r²SCAN+rVV10//rev-vdW-DF2 run on the reaction SiF2CH3* → SiFCH3* + F* on Ni/Si-terminated NiSi(010) (axes b < a < c) (remark: not checked against measurements) finished: reaction energy E_rxn, non-interacting separate adsorbates = -0.52 eV
HSE06-D3(BJ)//r²SCAN+rVV10 with a CCSD(T) cluster correction run on otherwise hydrogen-terminated Ge(001) 2x1 surface, reaction SnH3* + H* → SnH2* + H2(g) (elimination from an adsorbed fragment; the group's H leaves with the other site's H) at the two atoms of one dimer (Ge-SnH3 and Ge-H), 2.56 nm² cell (remark: not checked against measurements; the path's product lies well above the lowest) finished: reaction energy to the separated products = 1.68 eV, ΔE_r to the adsorbed product state, prior to desorption = 1.59 eV, desorption energy E_des (gaseous product) = 0.09 eV
optB88-vdW//rev-vdW-DF2 run on reaction H2* → 2 H* on Ru(10-15) precovered with 2.4 PhEt per nm², 1.69 nm² cell, PhEt: ethylbenzene (remark: not checked against measurements; an adsorbed state may be short-lived; it may split as it lands) finished: reaction energy E_rxn, non-interacting separate adsorbates = -1.05 eV
rev-vdW-DF2 run on reaction Mo(N(CH3)2)4(NH2)* + H* → Mo(N(CH3)2)3(NH2)* + HN(CH3)2* on Mo/N-terminated β-Mo2N(001) (remark: this method puts whole depositions too far uphill) finished: reaction energy E_rxn, non-interacting separate adsorbates = -0.96 eV
r²SCAN+rVV10 run on α-cristobalite SiO2(101) slab with 4.9 single Si–OH groups per square nanometer of surface, reaction O-Al(NMe2)2* + H2O → O-Al(NMe2)(OH)* + HNMe2 (co-reactant's ligand exchange; following O-H* + Al(NMe2)3 → O-Al(NMe2)2* + HNMe2; the grafted Al is bonded to one O and one OH of the surface), 1.63 nm² cell (remark: not checked against measurements) finished: energy of reaction ΔE_r at the most favourable site studied (reactants and products both separated) = -0.61 eV, pre-desorption reaction energy E_rxn (vs. separated reactants) = -1.81 eV
optB88-vdW//rev-vdW-DF2 run on the reaction HfCp2N* + H* → HfCpN* + CpH* on Hf/N-terminated HfN(100) (remark: this method puts whole depositions too far uphill; an adsorbate's ring lies on the surface, and has nearly left its metal) finished: reaction energy E_rxn, non-interacting separate adsorbates = 0.64 eV
rev-vdW-DF2 run on decomposition of adsorbed CCCHC(O)CO to adsorbed CCCHCO and adsorbed CO on the Rh(100) surface (remark: not checked against measurements) finished: reaction energy E_rxn, non-interacting separate adsorbates = -0.98 eV
r²SCAN+rVV10//rev-vdW-DF2 run on elementary step AlH2(dmap)(ads) → AlH2(ads) + dmap(ads) on NiAl(100) with Al termination, dmap: 1-dimethylamino-2-propoxide (remark: this method puts whole depositions too far uphill) finished: reaction energy E_rxn, non-interacting separate adsorbates = 0.51 eV
RPBE//rev-vdW-DF2 run on the reaction CH3CH2CH2C* → CH3CH2CHC* + H* on Al/Cu-terminated η2-CuAl(001) (axes b < c < a) (remark: not checked against measurements) finished: reaction energy E_rxn, non-interacting separate adsorbates = 0.64 eV
rev-vdW-DF2 run on surface step Zr(C2H5)I3* → ZrI3* + C2H5* on Al-terminated ZrAl3(110) with the D0₂₃ structure (remark: this method puts whole depositions too far uphill) finished: reaction energy E_rxn, non-interacting separate adsorbates = 0.25 eV
optB88-vdW//rev-vdW-DF2 run on H loss from cyclo[C(CH2CH2)CHCHCHCH]* to the surface, giving cyclo[C(CH2CH)CHCHCHCH]* + H*, on Ir(100) (remark: not checked against measurements) finished: reaction energy E_rxn, non-interacting separate adsorbates = -0.41 eV
optB88-vdW//rev-vdW-DF2 run on N2H4* → 2 NH2* on (CH3)3CN-precovered Mo(110) (2.9 (CH3)3CN/nm²), 1.75 nm² cell (remark: not checked against measurements) finished: reaction energy E_rxn, non-interacting separate adsorbates = -2.93 eV
RPBE//rev-vdW-DF2 run on the reaction Al(N(CH3)2)2* + CuI* → Al(N(CH3)2)2I* + Cu* on Al/Cu-terminated θ-CuAl2(101) (remark: this method puts whole depositions too far uphill) finished: reaction energy E_rxn, non-interacting separate adsorbates = -0.29 eV
RPBE//r²SCAN+rVV10 run on Si0.5Ge0.5(100)-(2×1), with one H on each dimer atom, etch step H(g) → H (on the site's neighbour Si), with none of the surface's bonds parted (the first reaction of H• near the Si-Si back bond of (*Si)2SiH2; once the site has reacted with 1 H2), near the site: one Si that starts bonded to Si at 2.35, Si at 2.36, Si at 2.39 and Ge at 2.41 Å, 1.22 nm² cell (remark: not checked against measurements; one random arrangement of the alloy) finished: ΔE (separated reactants → product) = -0.69 eV
RPBE//rev-vdW-DF2 run on reaction Mo(cyclo[CCHCHCHCH])* → Mo* + cyclo[CCHCHCHCH]* on Mo/Si-terminated tetragonal MoSi2(110) (remark: this method puts whole depositions too far uphill) finished: reaction energy E_rxn, non-interacting separate adsorbates = 1.66 eV
rev-vdW-DF2 run on dissociation of adsorbed CN into adsorbed C and N atoms on the Al/Co-terminated CoAl(110) surface (remark: not checked against measurements) finished: reaction energy E_rxn, non-interacting separate adsorbates = -0.11 eV
RPBE//rev-vdW-DF2 run on reaction AlH2(EtCp)* → AlH2* + (EtCp)* on Al-terminated Ni2Al3(10-11) (remark: this method puts whole depositions too far uphill; an adsorbate's ring lies on the surface, and has nearly left its metal) finished: reaction energy E_rxn, non-interacting separate adsorbates = -0.83 eV
rev-vdW-DF2 run on the reaction cyclo[CH(SiI)CHCHCHCH]* → (Cp)* + SiI* on Co/Si-terminated CoSi2(110) (remark: not checked against measurements) finished: reaction energy E_rxn, non-interacting separate adsorbates = -0.39 eV
optB88-vdW//rev-vdW-DF2 run on surface reaction PtO(CH2CHCH2)_ads → Pt(CH2CHCH2)_ads + O_ads on single-crystal Pt(111) (remark: this method puts whole depositions too far uphill) finished: reaction energy E_rxn, non-interacting separate adsorbates = -0.51 eV
optB88-vdW//rev-vdW-DF2 run on reaction Sc(cyclo[CCHCHCHCH])Cp2* → ScCp2* + cyclo[CCHCHCHCH]* on Sc/Si-terminated ScSi(010) (axes c < a < b) (remark: this method puts whole depositions too far uphill; an adsorbate's ring lies on the surface, and has nearly left its metal) finished: reaction energy E_rxn, non-interacting separate adsorbates = 0.16 eV
HSE06-D3(BJ)//r²SCAN+rVV10 with a CCSD(T) cluster correction run on β-Si3N4(0001) with a mixed termination of 6.0 NH and 6.0 F per nm², etch step (*N)2(*NH)SiF + CH3F(g) → (*N)2SiF2 + *NH(CH3) (CH3F breaking the Si-N back bond (to *NH)), 1.50 nm² cell (remark: not checked against measurements; the path runs on past a lower adduct) finished: ΔE (separated reactants → product) = 2.05 eV
RPBE//r²SCAN+rVV10 run on MgF2 (110), ligand transfer F* + SiCl(CH3)3 → Cl* + SiF(CH3)3, which hands Cl to a top Mg atom (originally bonded to 5 F), 1.58 nm² cell (remark: not checked against measurements; the ligand ends on another atom) finished: reaction energy from the separated reactants to the separated products = 0.18 eV, desorption energy of the product molecule = -0.40 eV
PBE0-D3(BJ) on r²SCAN+rVV10 geometries run on amorphous SiOC (9 at.% C, no H, modeled as Si42C10O64), reaction Si-C + HCl → Si-Cl + H-C of one molecule with one Si-C bond, at one 1.89 Å bond picked as typical, with the attacked Si bonded to 2 O and 2 C, and the leaving C to 4 Si at angles of 84°, 103° and 112° to the bond (remark: the same calculation in r2SCAN+rVV10 missed its lab check on reaction energies; the glass is a bond-switching model; other bonds change too) finished: reaction energy relative to the gas-phase molecule and the pristine glass (negative = exothermic) = 1.84 eV
RPBE//rev-vdW-DF2 run on I loss from SiI3N(CH3)2* to give SiI2N(CH3)2* and I* on the Si-terminated (210) facet of HfSi (axis convention b < c < a) (remark: not checked against measurements; an adsorbate has partly split) finished: reaction energy E_rxn, non-interacting separate adsorbates = -1.20 eV
PBE0-D3(BJ) on r²SCAN+rVV10 geometries run on amorphous ZnSnO3, reaction Zn-O + HF → Zn-F + H-O of one molecule with one Zn-O bond, at one 1.93 Å bond picked as typical, with the attacked Zn bonded to 4 O, and the leaving O to 3 Zn and 1 Sn at angles of 110°, 119° and 126° to the bond (remark: the same calculation in r2SCAN+rVV10 missed its lab check on reaction energies; a learned potential made the glass; other bonds change too; the search is unsure in glasses with a metal; the molecule falls apart with no barrier; the attacked bond doesn't fully break) finished: reaction energy relative to the gas-phase molecule and the pristine glass (negative = exothermic) = -0.42 eV
r²SCAN+rVV10 run on otherwise clean Si(001)-2×1, reaction SiHCl2* → SiHCl* + Cl* (decomposition of an adsorbed fragment; the group's Cl moves to a surface Si atom that is three or more bonds from its site, and its Si atom bonds to a surface Si atom that is two bonds from its site) at the two atoms of one dimer (Si-SiHCl2 and Si-H), 2.36 nm² cell (remark: not checked against measurements; a state with two lone dangling bonds may have a lower, spin-polarized form; the reference surface relaxed to a lower form) finished: reaction energy (negative = exothermic) = -0.60 eV
RPBE//rev-vdW-DF2 run on the reaction Ti(CH3)Cl2* → TiCl2* + CH3* on Si/Ti-terminated Ti5Si3(0001) (remark: this method puts whole depositions too far uphill; the program warned about an electronic state) finished: reaction energy E_rxn, non-interacting separate adsorbates = -0.50 eV
r²SCAN+rVV10//rev-vdW-DF2 run on the reaction Co(tmeda)(CH3)Cl* → Co(tmeda)Cl* + CH3* on Co(0001), tmeda: tetramethylethylenediamine (remark: this method puts whole depositions too far uphill; a pose with a barely broken bond is lower) finished: reaction energy E_rxn, non-interacting separate adsorbates = -0.61 eV
rev-vdW-DF2 on r²SCAN+rVV10 geometries run on hydrogenated amorphous silicon, with 10% H (modelled as H12Si108), reaction Si-Si + HCl → Si-Cl + H-Si of one molecule with one Si-Si bond, at one 2.41 Å bond picked as typical, with the attacked Si bonded to 4 Si, and the leaving Si to 4 Si at angles of 90°, 107° and 118° to the bond (remark: the same calculation in r2SCAN+rVV10 missed its lab check on reaction energies; a learned potential made the glass; some cells of the glass have a lower form) finished: reaction energy relative to the gas-phase molecule and the pristine glass (negative = exothermic) = -0.52 eV
rev-vdW-DF2 run on the reaction AlH* → Al* + H* on Al/Ru-terminated RuAl(110) (remark: this method puts whole depositions too far uphill) finished: reaction energy E_rxn, non-interacting separate adsorbates = -0.24 eV
rev-vdW-DF2 on r²SCAN+rVV10 geometries run on Si40O40N18C10H14 model of amorphous SiOCN with 11 at.% hydrogen, reaction Si-O + HBr → Si-Br + H-O of one molecule with one Si-O bond, at one 1.67 Å bond picked for a low product, with the attacked Si bonded to 3 O and 1 C, and the leaving O to 2 Si at an angle of 153° to the bond (remark: the same calculation in r2SCAN+rVV10 missed its lab check on reaction energies; the glass is a bond-switching model) finished: reaction energy relative to the gas-phase molecule and the pristine glass (negative = exothermic) = -0.09 eV
rev-vdW-DF2//r²SCAN+rVV10 run on pristine W(110) surface, reaction InMe3 → InMe2* + Me* (dissociative adsorption), 1.13 nm² cell (remark: not checked against measurements; other bonds change too) finished: reaction energy ΔE, separated reactants → product = -3.65 eV